Computed values

crystal	space group	case	theory	remark	result
MoOI2* dissociation to MoOI* + I* at the (111) surface of molybdenum	-	-	optB88-vdW//rev-vdW-DF2	the same calculation in rev-vdW-DF2 missed its lab check; a bond is so stretched that an adsorbate may be little more than its pieces	activation energy from the adsorbed reactant 0.12 eV
Cl substituting for Al at the metastable form of the coincidence interface of IrAl(110) with O-terminated α-quartz SiO2(0001)	-	substituting for Al 0.3 Å from the interface plane, towards the SiO2, one solute atom per 1.27 nm², matched at 10:6 surface cells, rotated by 0°, SiO2 strained by 1.4% and -0.6%	r2SCAN	not checked against measurements; an idealized interface, with no sites tried inside the SiO2; the partner has distorted; the clean interface may be only metastable; the host has moments that may be an artifact; the solute relaxes over 1 Å off that site	E_seg vs. substitutional solute in bulk IrAl (E_seg < 0: segregation favored) -3.31 eV
α-quartz SiO2	P3221	C on O's site next to Ge on Si's site, charge 0, spin 1, about C1 symmetry, nucleus: C with 1 Si at 1.79 Å and 1 Ge at 1.85 Å, part of the defect and with the most spin	HSE06	-	A_iso(¹³C) 135 MHz; dipolar part of the ¹³C hyperfine interaction, (A∥ − A_iso)/2 -37.1 MHz; integrated spin magnetization in the atom's Voronoi volume 1.725 electrons; s-orbital spin population in the atom's PAW sphere 0.067 electrons; p-orbital spin population in the atom's PAW sphere 0.816 electrons
3C-silicon carbide	F-43m	manganese in an interstitial position (Mn_{i})	r2SCAN with HSE06 band edges	a lower state may be missing; a further charge may be stable	most positive stable charge state 2 e; lowest stable charge state 0.00 e
gas-phase dissociative electron attachment e⁻ + Ir(dmae) → Ir + dmae⁻	-	dmae: 2-dimethylaminoethoxo	ωB97M-V//ωB97X-D3(BJ)	not checked against measurements	0 K thermochemical limit for the reaction 1.61 eV
amorphous In-Ga-Zn oxide (In:Ga:Zn = 3:1:2)	-	In atom (with a share of the trapped electrons; neighbours O at 2.11, 2.19, 2.27 and 2.34 Å; nearest metal Zn at 2.88 Å; 1.99 Å from the defect) at an O vacancy (charge 0; the missing O was bonded to 2 In and 2 Zn; nearest metals Zn at 1.7 Å, In at 2.0 Å, Zn at 2.3 Å, In at 2.5 Å and In at 3.2 Å)	r2SCAN	such values missed their lab check, which had only other elements; a learned potential made the glass; it may ionize in a larger cell	C_Q (e²qQ/h) of ¹¹⁵In -217 MHz; electric-field-gradient (EFG) asymmetry η 0.35
amorphous In-Ga-Zn oxide (In:Ga:Zn = 2:1:3)	-	O atom (bonded to 1 Ga and 3 Zn at 1.97 to 2.06 Å), defect-free, quenched sample 2	LAK on r2SCAN geometries	such values missed their lab check; a learned potential made the glass	C_Q(¹⁷O) 3.42 MHz
β-Si3N4(0001) surface terminated with 6.0 NH2 and 6.0 NH per nm²	-	band of the skeletal bend at N bonded to two C and Si (mixed with the skeletal bend at Si bonded to C and three N; one mode per cell) at the reacting site after the step N-H* + SiMe2(NMe2)2 → N-SiMe(NMe2)2* + CH4, computational cell 1.5 nm² in area	r2SCAN+rVV10	not checked against measurements; the product may have lower forms	out-of-plane IR intensity per cell 2.6 km/mol
clean Si(001) 2×1 surface, four-dimer cell	-	reaction Si2H6(g) → Si2H5* + H* (dissociative adsorption) at the two atoms of one dimer (bare Si and bare Si), slab model with a 1.18 nm² lateral cell	rev-vdW-DF2//r2SCAN+rVV10	not checked against measurements	adsorption energy before reaction, E(adsorbed) − E(separated) -0.52 eV; overall reaction energy, from the separated reactants to the product -2.31 eV
free pair of neutral nickel and zirconium atoms	-	lowest-lying state found, measured from the free-atom dissociation limit	scalar-relativistic LDA	not checked against measurements	pair potential V(r) at r = 2 Å -4.930 eV
gaseous SiOI	-	name: iodooxosilicon	ωB97M-V without VV10//ωB97X-D3(BJ)	not checked against measurements	static isotropic electronic polarizability α_iso 9.98 Å³
gas-phase dissociative electron attachment e⁻ + InHEt → InH⁻ + C2H5	-	-	r2SCAN-D4//ωB97X-D3(BJ)	not checked against measurements	0 K thermochemical limit for the reaction 0.43 eV